Crystal & Space group & Case & Functional & Remark & Result \\
\hline
gaseous ZnMe(OMe) & - & name: methoxo(methyl)zinc & PBE0-D3(BJ)//ωB97X-D3(BJ) & not checked against measurements; the ion is at best metastable & adiabatic EA -0.08 eV; anion VDE 0.71 eV \\
bare RuAl(110) & - & N atom (bonded to H, and to Al and 2 Ru of the surface) of intact adsorbed NH, coverage 1.00 per nm² & PBEsol ΔSCF on r²SCAN+rVV10 geometries & its lab check passed, but had no case like this & nitrogen 1s electron binding energy below the Fermi level after calibration against a single experimental peak 397.35 eV \\
F on O's site in amorphous In-Zn oxide (In:Zn = 1:5) & - & charge +1, as a fluoride ion, with F bonded to Zn at 1.98 Å, Zn at 2.05 Å, Zn at 2.13 Å, In at 2.46 Å & r2SCAN & a learned potential made the glass & highest defect-mode frequency in the harmonic, fixed-host approximation 426 1/cm; AIM charge q(F) of that atom -0.80 e \\
single Mo adatom on monolayer MoS2 under 3% of biaxial tension & - & - & rev-vdW-DF2 & the same calculation in r2SCAN+rVV10 missed its lab check on barriers; assumes that the spin changes freely along the path & E$_a$ for hopping along the fast-diffusion direction 2.013 eV \\
the gas-phase dissociative electron attachment e⁻ + BMe(OEt) → BMe + OEt⁻ & - & - & r²SCAN-D4//ωB97X-D3(BJ) & not checked against measurements & thermochemical threshold at 0 K 3.35 eV \\
low-density amorphous structure of InGaZnO$_4$ at 4.75 grams per cubic centimetre & - & O atom (neighbours Ga at 1.81 Å (which has 4 O), Zn at 1.86 Å (3 O), Ga at 1.99 Å (3 O); 2.67 Å from the defect) at an O vacancy holding two H (charge 0; as two H on metals; the missing O was bonded to 1 Ga and 2 Zn; nearest metals Ga at 1.8 Å, Zn at 2.0 Å, Zn at 2.8 Å, In at 2.9 Å and Ga at 3.7 Å) & LAK ΔSCF on r²SCAN geometries & not checked against measurements; a learned potential made the glass & O 1s BE shift vs. mean O BE of the defect-free film 0.60 eV \\
a single Cu adatom on one layer of pseudomorphic Ag on Mo(110) & - & - & transition-state theory on r²SCAN+rVV10 & not checked against measurements; the clean slab's structure differs between functionals; the added element's arrangement is assumed & hop frequency per pathway in the easiest direction at 25 °C 3.6e+07 s⁻¹; hop frequency per pathway in the easiest direction at 100 °C 3.3e+08 s⁻¹; hop frequency per pathway in the easiest direction at 250 °C 4.2e+09 s⁻¹; hop frequency per pathway in the easiest direction at 400 °C 1.7e+10 s⁻¹ \\
reaction Ru(acac)2(CO)2(g) + 2 BH3(g) → Ru(s) + 2 BH2OC(CH3)(CHC(CH3)(O))(g) + 1/2 C2H4(g) + CO2(g) & - & acac: acetylacetonate & RPBE//rev-vdW-DF2 & this method missed its lab check, putting depositions too far uphill & electronic energy change of the reaction, ΔE -3.94 eV; ΔG$_{rxn}$ (200 °C, each gas at 1 bar) -4.00 eV; ΔG$_{rxn}$ (300 °C, each gas at 1 bar) -4.05 eV; ΔG$_{rxn}$ (400 °C, each gas at 1 bar) -4.09 eV \\
substitutional fluorine impurity (F_O) in an amorphous oxide of In and Ga in the atomic ratio 1:1 & - & fourfold O site in the pristine host, with Ga at 2.02 Å and In at 2.09, 2.17 and 2.33 Å & DD-PBE0 & a learned potential made the glass; not checked against measurements; one site in one model & energy of the oxygen vacancy filling reaction with half a molecule of F$_2$ (defect charge 0 unfilled and +1 filled, Fermi level at the conduction band minimum, negative if favoured) -3.26 eV; energy of the oxygen vacancy filling reaction with half a molecule of F$_2$ (defect charge +2 unfilled and +1 filled, Fermi level at the conduction band minimum, negative if favoured) -5.52 eV \\
otherwise H-covered Ge(001)-2×1 & - & reaction Si2H6(g) → SiH3* + SiH3* (dissociative adsorption; SiH3 goes to the Ge atom and SiH3 to the Si atom) at the two atoms of one dimer (bare Ge and bare Si), 2.56 nm² cell & transition-state theory on HSE06-D3(BJ)//r²SCAN+rVV10 & r2SCAN+rVV10 missed its lab check on barriers & log10 of the rate in s⁻¹ per unoccupied site for gas-phase reactant at 1 Torr crossing the barrier at 300 °C 1.2; log10 of the rate in s⁻¹ per unoccupied site for gas-phase reactant at 1 Torr crossing the barrier at 400 °C 1.3; log10 of the rate in s⁻¹ per unoccupied site for gas-phase reactant at 1 Torr crossing the barrier at 500 °C 1.4; log10(k/s⁻¹) from the adsorbed state at 300 °C 6.2; log10(k/s⁻¹) from the adsorbed state at 400 °C 7.1; log10(k/s⁻¹) from the adsorbed state at 500 °C 7.8 \\
a-Si$_3$N$_4$ with an areal density of 4.3 per nm² for NH$_2$ and 4.3 per nm² for NH & - & Mo(CO)6 adsorbed on a full inhibitor layer of acetylacetone (enol) (bound by Hacac + NH2* → C5H7O2* + NH3; 3.4 per nm²), less one molecule per cell,, at a gas pressure of 10 Pa, in a 1.16 nm² simulation cell & transition-state theory on HSE06-D3(BJ)//r²SCAN+rVV10 & not checked against measurements; one patch of a glass that a learned potential made; the slab has a lower form; with estimated vibrations & common logarithm of the fraction of sites occupied by the intact molecule at equilibrium at 250 °C, disregarding reactions -7.4 \\
solid Ga(C3H9As)I3 (C3H9As has SMILES C[As](C)C) & - & molecular crystal, space group P-1 & r²SCAN+rVV10//rev-vdW-DF2 & the same calculation in rev-vdW-DF2 missed its lab check on differences between like compounds & electronic energy change on sublimation (no vibrational terms) 110.4 kJ mol⁻¹; enthalpy of sublimation at 298 K 106.0 kJ mol⁻¹ \\
BN & F-43m & interstitial B, charge 0, spin 1/2, about C2v symmetry, nucleus: B with 1 N at 1.28 Å and 2 B at 1.55 Å, part of the defect, 1.28 Å from the atom with the most spin & DD-PBE0 on HSE06 geometries & - & isotropic ¹¹B hyperfine coupling constant -46.1 MHz; b(¹¹B) (A∥ = a + 2b) 17.3 MHz; ¹¹B quadrupolar coupling constant C$_Q$ 6.55 MHz; N↑ − N↓ in the atom's Voronoi cell 0.101 electrons \\
gas-phase reaction [ZnMe(NEt2)]2 → 2 ZnMe(NEt2) & - & - & a collision-limit estimate on ωB97M-V//PBE0-D3(BJ) & not checked against measurements & log10 of an upper bound on the high-pressure rate constant in s⁻¹ at 200 °C 6.5; log10 of an upper bound on the high-pressure rate constant in s⁻¹ at 300 °C 8.8; log10 of an upper bound on the high-pressure rate constant in s⁻¹ at 400 °C 10.4 \\
single Au adatom on Si(100)-(2×1):Cl (1 Cl per Si dimer atom) & - & - & r²SCAN+rVV10 & this method missed its lab check on barriers; it lies within the top layers, so is no ordinary adatom; may depend on the cell and k-mesh & activation energy for surface diffusion by hopping, second-lowest-barrier direction 0.866 eV \\
amorphous SiO$_2$ with 4.1 Si-CH$_3$ groups/nm² & - & C atom (in C4H8O; bonded to H, O and C, and to C of the surface) of reacted butanal (turned into C5H11O (with CH3 from the slab, on Si)), surface concentration Γ = 0.69 nm⁻² & r²SCAN ΔSCF on r²SCAN+rVV10 geometries & its lab check passed, but had no case like this; one small patch, and a learned potential made the glass; other products may be lower & C 1s binding energy (referenced to the vacuum level of the adsorbate-free surface, calibrated to one measured line) 291.03 eV \\
gas-phase ion-pair formation e⁻ + Mo(NtBu)2Me → Mo(NtBu)2⁺ + CH3⁻ + e⁻ & - & - & B2GP-PLYP-D3(BJ)//ωB97X-D3(BJ) & not checked against measurements; spin-contaminated & thermochemical threshold at 0 K 9.56 eV \\
bare Mo(110) versus amorphous SiO2 with 4.1 OH per nm² & - & initial uptake of MoCl5 after the inhibitor trichloro(propyl)silane (100 Pa; a full layer wherever it stays), precursor at 10 Pa & transition-state theory on rev-vdW-DF2//r²SCAN+rVV10 (no better than guessing on published processes) & this method missed its lab check on sticking probabilities; first steps on ideal surfaces, not a film's selectivity; one patch of a glass that a learned potential made; the limits are for a further step that takes 1 s or no time; the slab has a lower form; this approach missed its lab check on selectivity; uptake on Mo(110) is rough; uptake on SiO2 may be too low & lower limit of log_10[R$_{uptake}$(Mo(110))/R$_{uptake}$(SiO$_2$)] at 250 °C 0.9; upper limit of log10(R_Mo(110)/R_SiO$_2$) for uptake at 250 °C 2.0 \\
SiO$_2$-covered Si(001) & - & Si atom (bonded to 1 Cl at 2.06 Å and 3 Si at 2.32 to 2.41 Å; bonded to the added Cl; 0.8 Å into the Si from the interface) at a Si dangling bond (backed by three Si, a model of the Pb1 centre) with added Cl (charge 0; at the interface) in a stack & HSE06 ΔSCF & atoms' shifts narrowly missed their lab check; one small model of the interface; the frozen core made Si's shifts 12% too large in test molecules & XPS binding-energy shift of Si 2p from the same atom's defect-free value 0.70 eV \\
clean Cu(111) & - & reaction Ti(NMe2)4 → C8H23N4Ti* + H* (by C-H scission; Ti(NMe2)4 = tetrakis(dimethylamido)titanium), at a gas pressure of 10 Pa, in a 0.88 nm² simulation cell & transition-state theory on rev-vdW-DF2//r²SCAN+rVV10 & this method missed its lab check on sticking probabilities; crowded by its periodic images; with estimated vibrations & Arrhenius activation energy referenced to the adsorbed state at 250 °C 0.75 eV; common logarithm of the forward reaction rate coefficient (per second, from the adsorbed state) at 250 °C 6.3; log10(k_−1/s⁻¹) for the reverse step at 250 °C 10.8; log10 of the reaction probability at 250 °C -6.7 \\
reaction TiI4* + Si* → TiI3* + SiI* on Si-terminated C54-TiSi2(111) & - & - & rev-vdW-DF2 & - & Ti-I bond length in the transition state (breaking bond) 3.43 Å; d(I–Si) at the transition state for the incipient bond 3.15 Å; ν$_{imag}$ of the transition state (magnitude, slab frozen) 45 1/cm; q$_{Bader}$(ads) at the TS -0.66 e; ZPE correction to the forward barrier -0.01 eV \\
a-InGaZnO (In:Ga:Zn = 2:1:3) & - & Zn atom (neighbours O at 1.89, 1.96 and 1.97 Å; H at 1.74 Å; nearest metal Zn at 2.96 Å; 1.74 Å from the defect) at an O vacancy holding one H (charge +1; as H on metal; the missing O was bonded to 2 In and 2 Zn; nearest metals In at 1.9 Å, Zn at 1.9 Å, In at 2.4 Å, Zn at 2.4 Å and Zn at 3.7 Å) & LAK ΔSCF on r²SCAN geometries & not checked against measurements; a learned potential made the glass; without the cell's charged background, about 0.2 eV higher per unit of positive charge & Zn 2p BE shift vs. mean Zn BE of the defect-free film 0.36 eV \\
interstitial hydrogen in amorphous indium gallium zinc oxide (In:Ga:Zn = 1:3:6) & - & sample-averaged & r²SCAN + transition-state theory & a learned potential made the glass; the activation energy is too high, to judge by measurements & Arrhenius activation energy of the defect diffusivity (q = +1, 100–400 °C) 1.08 eV \\
dissociation of adsorbed CH$_2$CH into adsorbed CH$_2$C and H on the Al/Sc-terminated Al$_3$Sc(111) surface & - & - & rev-vdW-DF2 & - & C-H bond length in the transition state (breaking bond) 1.61 Å; ν$_{imag}$ of the transition state (magnitude, slab frozen) 1158 1/cm; q$_{Bader}$(ads) at the TS -1.87 e; ZPE correction to the forward barrier -0.15 eV \\
reaction CrOBr$_2$(g) → CrBr$_2$(g) + O(g) & - & - & CCSD(T)//ωB97X-D3(BJ) & not checked against measurements; some of this molecule's thresholds have a large triples correction; spin-contaminated & bond dissociation energy at 0 K 4.99 eV \\
reaction Al(CH3CH(CH2)CH3)3Cl* + Ti(N(CH3)2)2Cl* → Ti(CH3CH(CH2)CH3)(N(CH3)2)2Cl* + Al(CH3CH(CH2)CH3)2Cl* on Al-terminated Al3Ti(110) & - & - & harmonic transition-state theory on optB88-vdW//rev-vdW-DF2 & the same calculation in rev-vdW-DF2 missed its lab check on barriers; only an estimate, as no saddle converged & log₁₀(k$_1$/s⁻¹), forward step, per site with θ = 1 for each adsorbed reactant, T = 200 °C -5.4; log₁₀(k$_1$/s⁻¹), forward step, per site with θ = 1 for each adsorbed reactant, T = 300 °C -2.6; log₁₀(k$_1$/s⁻¹), forward step, per site with θ = 1 for each adsorbed reactant, T = 400 °C -0.6; log₁₀(k_−1/s⁻¹), reverse step, per site with θ = 1 for each reacting adsorbate, T = 300 °C 2.1 \\
B2 RhBe & - & - & RPBE + Boltzmann transport with electron-phonon scattering & the same calculation in r2SCAN missed its lab check & phonon contribution to the electrical resistivity at 295 K 6.63 uOhm cm; electron mean free path λ at 295 K, from the ρλ product and the phonon-limited resistivity 8.31 nm \\
CH$_3$N(C)CH$_2$* dissociation to CH$_3$N(C)CH* + H* at the (111) surface of rhodium & - & - & RPBE//rev-vdW-DF2 & not checked against measurements & reaction energy E$_{rxn}$, non-interacting separate adsorbates 0.06 eV \\
polar Pca2₁ HfO$_2$ with cation-site fractions of 12.5% La and 6.25% W & - & fully relaxed, single Hf$_{26}$La$_4$W$_2$O$_{64}$ SQS & HSE06 on r²SCAN+rVV10 geometries & not checked against measurements & theoretical energy band gap (counting any defect levels) 3.82 eV \\
gas-phase oxidative addition WCp2 + CH4 → WH(CH3)Cp2 & - & - & transition-state theory with Eckart tunneling on ωB97M-V//ωB97X-D3(BJ) & this method missed its lab check on rates; needs a change of spin, so may be far slower; may be far slower at low pressure; a path in another spin may be far faster; strong spin-orbit coupling is left out & log10 of the high-pressure-limit rate constant (cm³ molecule⁻¹ s⁻¹) for the triplet pathway at 100 °C -36.8; log10 of the high-pressure-limit rate constant (cm³ molecule⁻¹ s⁻¹) for the triplet pathway at 200 °C -31.7; log10 of the high-pressure-limit rate constant (cm³ molecule⁻¹ s⁻¹) for the triplet pathway at 300 °C -28.3; log10 of the high-pressure-limit rate constant (cm³ molecule⁻¹ s⁻¹) for the triplet pathway at 400 °C -25.8 \\
B substituting for Si at the coincidence interface of tetragonal WSi2(110) with Si-terminated 3C-SiC(111) & - & one solute atom per 0.71 nm², matched at 4:9 surface cells, rotated by 0.2°, SiC strained by -1.7% and -2.5% & r2SCAN & this method missed its lab check; an idealized interface, with no sites tried inside the SiC & Rice-Wang strengthening energy per solute atom (positive = strengthening, negative = embrittling), solute remaining on the WSi$_2$ surface -0.08 eV; solute-induced change in the work of separation per unit area, with the solute left on the WSi$_2$ fracture surface -0.02 J/m2 \\
antipolar orthorhombic (Pbca) ZrO$_2$ doped with 6.25 cat.% Y, charge-compensated by oxygen vacancies on 1.56% of the O sites & - & epitaxial constraint: polar phase (111), biaxial strain -3%, orientation of lowest energy for this phase, 1 SQS, Zr$_{30}$Y$_2$O$_{63}$ & r²SCAN+rVV10 & - & average volume per cation 32.90 Å^3; σ$_{in}$-plane, mean (+ tensile, − compressive) -12.2 GPa \\